First-principles data

Calculations on FePd9Zn2 (P4/mmm) with DFT (PBEsol) yield a magnetization M of 0.3 μ_B/atom.